rSCAN predicts that Mo6AlGe in Pm-3 (remark: doubtful: it includes the strain energy of another functional's geometry) has an enthalpy of mixing ΔH_mix from the Pm-3n end members Mo3Ge and Mo3Al of -12.30 meV per atom.

HSE03 gives Y4Ti4Ga3Ge in I4mm a density of states within about 0.4 eV of the Fermi energy of 0.713 states/eV per atom, a spin polarization near E_F of -10.13 % and a maximum site-projected spin moment of 0.863 μ_B.

DFT (PBEsol) gives diamond (C) (+2.25% shear strain between [001] and [110]) an ε(0) of 5.9. Measurements on unstrained C (diamond, Fd-3m) find a static permittivity of 5.5.

r²SCAN+D3(BJ)-ATM predicts that Ba2GaTaO6 in Fm-3m (on the lattice of Ba2InTaO6) (remark: without LO-TO splitting) has a highest optical phonon frequency at Γ of 702 cm⁻¹.